First-principles data

Calculations on a (010) slab of orthorhombic KCNS (film thickness 13.1 Å) with GGA-PBEsol yield a mean nearest-neighbour distance of 1.713 Å, a height difference between the highest and lowest nuclei in the film of 11.98 Å and a minimum atomic pair distance r$_{min}$ of 1.186 Å. Calculations on the (11-20) surface of CoCu2Al [R3m] (7.8 Å film) with GGA-PBEsol yield a mean nearest-neighbour distance of 2.396 Å, a height difference between the highest and lowest nuclei in the film of 6.952 Å and a minimum atomic pair distance r$_{min}$ of 2.320 Å. With GGA-PBEsol, we obtain for a (110) film of MgPdAuZn (about 13 Å thick, with Ag for the outermost Au) a mean nearest-neighbour distance of 2.661 Å, a thickness excluding van der Waals radii of 11.45 Å and a distance from a substituent to the closest unsubstituted atom of the slab of 2.701 Å. With GGA-PBEsol, we obtain for a (10-10)-oriented film of SrLa$_{2}$Cu$_{6}$ (film thickness ca. 13 Å, Miller–Bravais indices {11-20} in the hexagonal parent, Ni substitution at the outermost Cu positions) a mean nearest-neighbour distance of 2.574 Å, a thickness excluding van der Waals radii of 10.58 Å and a distance from a substituent to the closest unsubstituted atom of the slab of 2.315 Å. Calculations on the (311) surface of L12 CrPt3 [Pm-3m] (3.5 Å film) with GGA-PBEsol yield a mean nearest-neighbour distance of 2.567 Å, a height difference between the highest and lowest nuclei in the film of 2.211 Å and a minimum atomic pair distance r$_{min}$ of 2.519 Å. With r²SCAN, we obtain for a (110) slab of tetragonal TaPt [P4/nmm] (film thickness 14.2 Å) a mean nearest-neighbour distance of 2.641 Å, a height difference between the highest and lowest nuclei in the film of 11.86 Å and a minimum atomic pair distance r$_{min}$ of 2.595 Å. Calculations on a (110) slab of tetragonal Sc$_{2}$ZrCo$_{3}$ [P4/mmm] (film thickness 8.8 Å) with r²SCAN yield a mean nearest-neighbour distance of 2.638 Å, a height difference between the highest and lowest nuclei in the film of 6.749 Å and a minimum atomic pair distance r$_{min}$ of 2.576 Å. With HSE06+D3, we obtain for a sheet of ZrSe2 [P-6m2] (2 layers) a mean nearest-neighbour distance of 2.695 Å, a thickness excluding van der Waals radii of 9.766 Å and an average interlayer spacing of 6.522 Å. Calculations on a (11-20)-oriented film of Ni$_{3}$GeSi (about 8 Å thick, orientation given in the ordered crystal's axes, with palladium in place of the outermost germanium) with GGA-PBEsol yield a mean nearest-neighbour distance of 2.322 Å, a thickness excluding van der Waals radii of 6.143 Å and a distance from a substituent to the closest unsubstituted atom of the slab of 2.454 Å. With GGA-PBEsol, we obtain for the (100) surface of Rh4Ni3Ge [I4/mmm] (5.7 Å film) a mean nearest-neighbour distance of 2.481 Å, a height difference between the highest and lowest nuclei in the film of 4.237 Å and a minimum atomic pair distance r$_{min}$ of 2.431 Å. With GGA-PBEsol, we obtain for a (100)-oriented film of HfMn$_{2}$P$_{2}$ (about 8 Å thick, orientation given in the ordered crystal's axes, with iron in place of the outermost manganese) a mean nearest-neighbour distance of 2.267 Å, a thickness excluding van der Waals radii of 5.896 Å and a distance from a substituent to the closest unsubstituted atom of the slab of 2.119 Å. With r²SCAN, we obtain for a (10-10) slab of delafossite CuGaO$_{2}$ [R-3m] (film thickness 6.0 Å) a mean nearest-neighbour distance of 1.830 Å, a height difference between the highest and lowest nuclei in the film of 5.206 Å and a minimum atomic pair distance r$_{min}$ of 1.719 Å. With r2SCAN+D3(BJ), we obtain for a two-dimensional crystal of monoclinic NbMoS$_{4}$ [Cm] (layer count 1) a mean nearest-neighbour distance of 2.421 Å, a thickness excluding van der Waals radii of 3.110 Å, an a of 3.269 Å and a lattice parameter b of 5.668 Å. With r²SCAN, we obtain for a (110) slab of tetragonal Pd$_{4}$NiIn$_{5}$ [P4/mmm] (film thickness 9.0 Å) a mean nearest-neighbour distance of 2.726 Å, a height difference between the highest and lowest nuclei in the film of 7.170 Å and a minimum atomic pair distance r$_{min}$ of 2.569 Å. Calculations on a (101) slab of tetragonal Rh$_{2}$NiGa$_{3}$ [P4/mmm] (film thickness 11.3 Å) with r²SCAN yield a mean nearest-neighbour distance of 2.485 Å, a height difference between the highest and lowest nuclei in the film of 10.19 Å and a minimum atomic pair distance r$_{min}$ of 2.380 Å. With GGA-PBEsol, we obtain for a (11-20) slab of hexagonal TiMnSb [P6$_{3}$/mmc] (film thickness 4.5 Å) (remark: doubtful) a mean nearest-neighbour distance of 2.654 Å, a height difference between the highest and lowest nuclei in the film of 2.964 Å and a minimum atomic pair distance r$_{min}$ of 2.593 Å. With r²SCAN, we obtain for a (001) slab of monoclinic Rb$_{2}$ZrCl$_{2}$I$_{4}$ [C2/m] (film thickness 19.2 Å) a mean nearest-neighbour distance of 2.890 Å, a height difference between the highest and lowest nuclei in the film of 16.61 Å and a minimum atomic pair distance r$_{min}$ of 2.420 Å. Calculations on the (110) surface of YScN2 [I41/amd] (16.6 Å film) with HSE yield a mean nearest-neighbour distance of 2.218 Å, a height difference between the highest and lowest nuclei in the film of 14.97 Å and a minimum atomic pair distance r$_{min}$ of 2.094 Å. With r²SCAN, we obtain for the (10-10) surface of Sc2ZrO [P63/mmc] (8.2 Å film) a mean nearest-neighbour distance of 2.372 Å, a height difference between the highest and lowest nuclei in the film of 7.311 Å and a minimum atomic pair distance r$_{min}$ of 2.139 Å. With GGA-PBEsol, we obtain for a (110) slab of tetragonal Hf$_{2}$FePtSb$_{2}$ [I-42d] (film thickness 8.8 Å) a mean nearest-neighbour distance of 2.553 Å, a height difference between the highest and lowest nuclei in the film of 7.063 Å and a minimum atomic pair distance r$_{min}$ of 2.435 Å. With HSE, we obtain for the (100) surface of Rb3AuSn4 [Pmmn] (7.1 Å film) a mean nearest-neighbour distance of 3.044 Å, a height difference between the highest and lowest nuclei in the film of 5.991 Å and a minimum atomic pair distance r$_{min}$ of 2.827 Å. With HSE06+D3, we obtain for a two-dimensional crystal of monoclinic AsSe$_{2}$ [C2/m] (2-layer) a mean nearest-neighbour distance of 2.358 Å, a thickness excluding van der Waals radii of 8.514 Å and an average interlayer spacing of 5.462 Å. Calculations on a (10-11) slab of rhombohedral Pd$_{2}$Ni$_{3}$ [R-3m] (film thickness 6.8 Å) with r²SCAN yield a mean nearest-neighbour distance of 2.447 Å, a height difference between the highest and lowest nuclei in the film of 5.600 Å and a minimum atomic pair distance r$_{min}$ of 2.383 Å. Calculations on a (010) slab of monoclinic Nb$_{4}$W$_{3}$ [Cm] (film thickness 4.8 Å) with r²SCAN yield a mean nearest-neighbour distance of 2.587 Å, a height difference between the highest and lowest nuclei in the film of 3.151 Å and a minimum atomic pair distance r$_{min}$ of 2.447 Å.